clean Mo(110) surface, C atom (in C8H13Pt; bonded to 3 H and Pt) of the adsorbed product of the step Pt(MeCp)Me3 → Pt(MeCp)Me2* + Me*, θ = 0.89 nm⁻²
functional: RPBE ΔSCF on r2SCAN+rVV10 geometries
remark: its lab check passed, but had no case like this; the product may have lower forms; a charge-transfer final state, so the main line may lie higher
binding energy E_b of the carbon 1s level with respect to the Fermi energy after calibration to one experimental line: 283.51 eV

the aqueous equilibrium [Ru(H2O)6]³⁺ + C7H3NO4²⁻ ⇌ [Ru(C7H3NO4)(H2O)3]⁺ + 3 H2O, ligand, in any protonation state: dipicolinate
functional: ωB97M-V/SMD//B3LYP-D4 with 12 explicit outer waters
remark: this method missed its lab check; the method's mean absolute error on like measurements is 1.8 log units; a structure keeps a stray imaginary mode
common logarithm of the equilibrium binding constant at 25 °C: 17.1
standard molar Gibbs energy of reaction at 25 °C: -97.7 kJ mol⁻¹

amorphous Al2O3 bearing 7.2 OH per nm², with adsorbed CO, molecular adsorption, coverage 0.90 nm⁻²
functional: RPA+rSE@PBEsol//r2SCAN+rVV10
remark: not checked against measurements; probably bound too strongly, as single excitations are large; one small patch, and a learned potential made the glass; the surface is metastable, as it has a lower form
adsorption energy, negative when adsorption is favourable: -0.37 eV

alpha-quartz SiO2 (space group P3221), oxygen vacancy paired with hydrogen in an interstitial position, charge 0, spin 1/2, about C1 symmetry, nucleus: Si with 3 O at 1.62 to 1.64 Å, with the most spin
functional: PBEsol on HSE06 geometries
remark: this charge is never the stable one; the isotropic part lacks core polarization
²⁹Si isotropic hf coupling (A_xx + A_yy + A_zz)/3: -1121 MHz
anisotropic ²⁹Si hyperfine constant b (A∥ = a + 2b): -53.8 MHz

a-InGaZnO4 (low density, 4.75 g/cc), Zn atom (bonded to 4 O; 2.76 Å from the defect) at interstitial H (charge +1; as a hydroxyl; nearest metals Zn at 2.4 Å, In at 2.5 Å, Zn at 2.8 Å, Zn at 2.9 Å and Ga at 3.2 Å)
functional: r²SCAN
remark: such values missed their lab check; a learned potential made the glass; includes a lasting rearrangement of the glass
⁶⁷Zn quadrupolar coupling constant C_Q: 23.4 MHz
EFG asymmetry parameter η: 0.35

dissociation of CH3CCH* into CH3CC* and H* on Si-terminated hexagonal MoSi2(10-11)
functional: r2SCAN+rVV10//rev-vdW-DF2
remark: not checked against measurements
reaction energy with each species adsorbed separately: 0.18 eV

the gas-phase dissociative electron attachment e⁻ + nPrSH → CH3CH2CHSH⁻ + H, parent molecule: 1-propanethiol
functional: PBE0-D3(BJ)//ωB97X-D3(BJ)
remark: not checked against measurements
E_th (thermochemical, 0 K): 3.31 eV

the reaction Mo(N(CH3)2)4(NH)* → Mo(N(CH3)2)4* + NH* on Mo/N-terminated β-Mo2N(001)
functional: rev-vdW-DF2
remark: this method missed its lab check
transition-state energy relative to the adsorbed reactant: 1.17 eV

HfZrO4 (space group P21), nitrogen in an interstitial position, ordered compound, μ_i set to the pure elements
functional: rev-vdW-DF2 with HSE06 band edges
remark: a lower state may be missing; not checked against measurements
ΔH_f (E_F = E_VBM + E_g/2): 4.14 eV
energetically most favorable charge state, Fermi level halfway between VBM and CBM: -1 e

Ga-Zn-O in the amorphous phase (Ga:Zn at. ratio 5:1), Ga atom (bonded to 4 O at 1.82 to 1.89 Å), defect-free, melt-quenched sample 2
functional: r²SCAN
remark: such values missed their lab check; a learned potential made the glass; the sign means little, as η is near 1
NQCC C_Q for Ga-71: -9.0 MHz
EFG asymmetry parameter η: 0.90

adsorbate-free (111) surface of CoSi2 with Si/Co/Si as its top three atomic layers, C atom (bonded to 4 Si of the surface) of reacted CF (split into C (on Si) and F (on Si)), θ = 0.91 nm⁻²
functional: r2SCAN ΔSCF on r2SCAN+rVV10 geometries
remark: not checked against measurements; other products may be lower
C 1s binding energy shift relative to C bonded to 4 H in gas-phase CH4, with the work function of the adsorbate-free surface added: -2.98 eV
initial-state (IS) shift of the C 1s core-electron binding energy from that of C attached to 4 H in gaseous CH4, corrected by adding the adsorbate-free surface's work function: 2.06 eV
relaxation contribution to the C 1s chemical shift relative to C bonded to 4 H in the free CH4 molecule, after addition of the adsorbate-free substrate's work function: -5.04 eV

[IrCl5(H2O)]⁻ anion in water, octahedral, S = 1/2
functional: ωB97M-V/SMD//B3LYP-D4 with 12 explicit outer waters
total outer-water charge (IAO): 0.04 e

amorphous In-Zn oxide (In:Zn = 5:1), O atom (bonded to 4 In and 1 Zn; 2.93 Å from the defect) at interstitial H (charge -1; as a hydroxyl; nearest metals Zn at 2.1 Å, In at 2.5 Å, In at 2.5 Å, In at 2.6 Å and In at 3.2 Å)
functional: LAK on r2SCAN geometries
remark: such values missed their lab check; a learned potential made the glass; it may ionize in a larger cell; metals trap two of the electrons, and in HSE06 such forms are almost never as stable as charge +1
¹⁷O QCC (C_Q): -0.93 MHz

hydrogenated amorphous silicon-carbon alloy (a-SiC:H) with 42 at.% H (model composition Si40C44H60), reaction Si-H + H2O → Si-OH + H2 of one molecule with one Si-H bond, single representative bond, r = 1.48 Å, attacked Si: r(Si-H) = 1.48 Å, r(Si-C) = 1.85/1.87/1.89 Å, leaving H: bound to 1 Si
functional: r2SCAN on r2SCAN+rVV10 geometries
remark: not checked against measurements; the glass is a bond-switching model
E(pre-reaction complex) − E(empty glass) − E(free molecule): -0.14 eV

Ru (space group P63/mmc), free-standing (10-10) slab, 0.7 nm thick,, 6 atomic layers thick, both surfaces Ru-terminated and cut 0.78 Å above the subsurface layer, ordered H overlayer of 8.7 atoms nm⁻² on top, T = 300 K, current in the [1-210] direction
functional: RPBE on rescaled r2SCAN geometries
remark: not checked against measurements; functionals differ widely on its moments
ballistic Landauer conductance per width: 13.6 G₀/nm
ballistic electrical conductance divided by cross-section area: 1.48 ×10¹⁵ S/m²
(G_bal/A)/(G_bal/A)_bulk: 1.03
fraction of bulk conductivity at the same constant scattering time: 0.697
percentage of ballistic conductance carried by majority-spin electrons: 48 %
G_bal/G_bal,clean along the same crystal direction: 0.851

the gas-phase reaction Pd(allyl)(hfac) → Pd(hfac) + allyl, hfac: hexafluoroacetylacetonato
functional: PBE0-D3(BJ)
R(Pd-C_LG) in the reactant, LG = leaving group: 2.091 Å
cumulative Wiberg-Mayer bond order of the leaving ligand to the remaining fragment: 1.38
net charge on the dissociating ligand in the undissociated reactant from Bader analysis: 0.08 e
electronic bond dissociation energy without fragment relaxation: 344 kJ mol⁻¹